First-principles data

zinc blende SiC, Bi atom occupying a Si lattice site (Bi_Si), charge state +1, free-carrier scattering neglected, defect concentration 1 × 10²⁰ cm⁻³
functional: PBEsol (partly with r2SCAN force constants) + T-matrix and Boltzmann transport
remark: the same calculation in r2SCAN missed its lab check on dopants that give free carriers; the defect's scattering is probably a little low; from a small supercell, whose images affect the defect strongly
suppression of the phonon thermal conductivity at 300 K: 67 %
increase in thermal resistivity at 300 K: 4.2 m K/kW